Calculated properties

crystal & symmetry & case & functional & valence band maximum below the vacuum level [eV] \\
\hline
monoclinic BaSeS & Cc, no. 9 & (010) surface plane, 4.8 Å thick & DFT-PBEsol & 5.3 \\
orthorhombic Sc2GaN3 & Immm, no. 71 & (010) surface plane, 9.0 Å thick & DFT-PBEsol & 4.0 \\
hexagonal ordered Sn0.5Ge0.5 & P63mc, no. 186 & (10-10) surface plane, slab thickness 11.2 Å, H-passivated & DFT-PBEsol & 4.4 \\
Zn2PI & P3m1 & (11-20) surface, 6.1 Å film & revPBE+D3 & 5.4 \\